compound; space group; case; method; remark; E_surf [J/m²]
hexagonal WTc3C2; P-6m2; (10-11) facet; DFT-r2SCAN; -; 3.3
cubic SrSn3Se4; Pm-3m; (110) facet; r2SCAN+rVV10; -; 0.5
cubic ScIrZnGa; F-43m; (111) facet; DFT-r2SCAN; perhaps lowered by a distortion; 1.2
tetragonal NiTh4N4; I4/mmm; (001) facet, nonmagnetic calculation; DFT-r2SCAN; -; 1.2